Formula & Space group & Case & Method & E$_{vac}$ − E$_F$ [eV] \\
\hline
Mn$_2$Ga$_5$ & P4/mbm & (310)-oriented surface & r²SCAN & 4.4 \\
PaNi$_2$OsBe$_2$ & Cmmm & (111)-oriented surface, spin polarisation off & DFT-LDA & 4.5 \\
Ta$_6$Ni$_7$ & R$\bar{3}$m & (01$\bar{1}$2)-oriented surface & r²SCAN & 4.3 \\
Co$_3$Ni$_5$ & P2/m & (001)-oriented surface & r²SCAN & 4.5 \\
Sc$_6$Tl$_2$O & Fm$\bar{3}$m & (110)-oriented surface & r²SCAN & 3.5 \\